crystal	space group	system	theory	result
BaGa2S6Si(01-2) slab	P1, triclinic	outermost layer BaS3 (out of BaS6), subsurface GaSi and, on the other side, outermost layer 3 S (out of BaS6), subsurface Ga	r2SCAN	mean surface energy γ 0.70 J/m^2; mean direction-averaged surface stress (tensile positive) 0.3 N/m
Cu2Zn0.25Fe0.75SiS4	Pmn21, orthorhombic	substitutionally disordered alloy	r2SCAN	enthalpy of formation -0.6 eV/atom
alpha-aluminum trifluoride	-	Al-site Si	r²SCAN with HSE06 band edges	(+1/-1) transition level above the valence band 8.79 eV; (+1/-1) transition level below the conduction band 1.72 eV
Ca2P2S6(100) slab	P21/c, monoclinic	outermost layer S, subsurface S and Ca	r2SCAN	out-of-plane displacement of outer sulfur atoms (positive away from the slab centre) -0.13 Å